DFT results

We ran MACE-MPA-0 (machine-learned potential) on Al₃In₂GaN₆ (space group P1) and found that its bulk modulus B is 166 GPa.